Calculated properties

We ran r2SCAN meta-GGA on ScGaO3 (space group R32) and found that its conduction-band effective mass is 0.48 m_0.